First-principles data

With HSE06 hybrid DFT, we obtain for ordered RuSi0.75Ge0.25 [R3] (uniaxial strain ε = +2.4% along [1-100]) a computed smallest direct gap of 0.788 eV, an energy relative to the unstrained cell of 7.247 meV/atom and a uniaxial stress, positive in tension of 7.220 GPa.
With MACE-MPA-0 (machine-learned potential), we obtain for SrLaRu2Ge2 [P4mm] (sheared by +4.5% between the [100] and [001] axes) an energy relative to the unstrained cell of 3.808 meV/atom and a shear stress of 1.167 GPa.
Calculations on YSeF [C2/m] with rev-vdW-DF2 yield a shear modulus (Hill average) of 21.18 GPa, a Young's modulus (Hill average) of 57.18 GPa, a Poisson's ratio (Hill average) of 0.350 and a hole mass (harmonic mean over directions) of 0.828 m_e.
Calculations on Ag4SiCO6 [Pm] with r2SCAN meta-GGA yield a median energy of the optical transitions of 6.562 eV.
With DFT (PBEsol), we obtain for Ca2Ga2O5 [Ima2] a median energy of the optical transitions of 8.706 eV.
Calculations on LaYSbBi [R3m] (uniaxial strain ε = -2% along [11-20]) with BEEF-vdW yield a density of states within about 0.2 eV of the Fermi level of 0.152 states/eV per atom and a mean Fermi velocity of 5.281 10⁵ m/s.
Calculations on Ag2Li2TiS4 [I-42m] (uniaxial strain ε = -2% along [001]) with PBE0 yield an onset of strong absorption (10 per μm) of 4.017 eV, a reflectance at 589 nm of 16.30 %, a refractive index at 589 nm of 2.354, an extinction coefficient at 589 nm of 0.000, a refractive index at 193 nm of 1.567 and an extinction coefficient at 193 nm of 1.357.
Calculations on Mg2ScPd3 [P4/mmm] with BEEF-vdW yield a bulk modulus of 92 GPa.
With DFT-LDA, we obtain for ZrSnSi2O8 [I-4] (+3% biaxial strain in the (001) plane) a mean electron mass of 0.48 electron masses.
Calculations on CrZn3 [I4/mmm] (ferromagnetic (001) planes stacked antiferromagnetically) with DFT (PBEsol) yield a density of 7.575 g/cm³ and a mean distance to the nearest neighbour of 2.635 Å.
With v2-sregTM, we obtain for CV2 [P-3m1] (remark: doubtful: the average over energy may be far from the value at the Fermi level itself, and can even change the other way) a density of states within about 0.2 eV of the Fermi level of 0.450 states/eV per atom.
Calculations on VNb7 [P4/mmm] with PET-OMat-S (machine-learned potential) (remark: without LO-TO splitting) yield a top optical phonon of 221 cm⁻¹.
Calculations on Zr6Ge2N [P-31m] with r2SCAN meta-GGA yield an elastic constant C33 of 188.2 GPa, an elastic constant C44 of 24.39 GPa, a Poisson's ratio (Hill average) of 0.364, a longitudinal speed of sound in a polycrystal of 4.775 km/s, a transverse speed of sound in a polycrystal of 2.209 km/s and an elastic Debye temperature of 270.8 K.
Calculations on Li2HgSnS2Te2 [Fmm2] with HSE06 hybrid DFT (remark: doubtful: it includes the strain energy of another functional's geometry) yield an energy of formation of -0.68 eV per atom.
Calculations on C17H13F3O5S [P-1] with HSE06+D3(BJ) yield a computed band gap of 2.29 eV.
Calculations on Al4B2As5Sb [P3m1] with DFT (PBEsol) yield a bulk modulus of 77 GPa.